Computed values

DFT (r2SCAN) gives rutile TiO2 in P4_2/mnm a calculated minimum direct band gap of 2.244 eV. As measured, it has a smallest direct gap of 3.2 eV (rutile).
DFT (LDA) predicts that TaSiCSn in Pmn2_1 has an electronic DOS in a window of about ±0.2 eV centered on the Fermi energy of 0.468 states/eV per atom.
DFT (PBE) predicts that Na3CuI4 in R-3m (at a pressure of 2 GPa) has a length of lattice vector a of 4.310 Å, a c-axis length of 43.23 Å, a density of 4.586 g/cm³, an average nearest-neighbor distance of 3.041 Å, a minimum distance from I to its nearest neighbors of 2.907 Å and a maximum distance from I to its first-shell neighbors of 3.148 Å.
WC predicts that TaAl3 in Cmmm (on the lattice of TaW3) has a calculated band gap Eg of 0.00 eV. In experiments on unstrained TaAl3 (I4/mmm), the band gap is 0 eV (metallic, no gap).